amorphous SiO2 with a surface OH density of 4.1 nm⁻², surface O atom (bonded to Si, and to Ga of the adsorbate; 0.6 Å below the adsorbate-free surface's top heavy atom; one of 2 alike) beside the adsorbed product of the step O-H* + (O)2GaEt* → (O)3Ga* + C2H6 (earlier: GaEt3 binds at O-H and loses Et as C2H6, then the grafted group loses Et as C2H6 to another O-H), θ = 0.69 nm⁻²; r2SCAN ΔSCF on r2SCAN+rVV10 geometries (remark: its lab check passed, but had no case like this; one small patch, and a learned potential made the glass; the surface is metastable, as it has a lower form; the product may have lower forms); O 1s BE (vs. E_vac of the adsorbate-free surface, one-point calibration to experiment): 537.91 eV; binding energy offset of the oxygen 1s photoemission peak from the substrate's own peak: -0.30 eV; initial-state contribution to the O 1s core-level shift relative to the substrate peak: 0.06 eV; ΔBE_final(O 1s) vs. substrate peak: -0.36 eV